Computed values

PdIn (Pnma) by PET-MAD-S 1.6 (machine-learned potential) (remark: without LO-TO splitting) => highest optical phonon frequency at Γ 186 cm^-1
MgHgZnSe3 (P3m1), biaxially strained by -3% in the (11-20) plane by GGA-PBEsol (remark: without LO-TO splitting) => highest optical phonon frequency at Γ 301 cm^-1